τ-boride B6Co21Zr2, (100) facet
functional: r²SCAN
surface formation energy: 2.62 J/m2

Ca2Al2O5 in Ima2, (110) surface
functional: r²SCAN
remark: may be polar
surface formation energy: 2.32 J/m2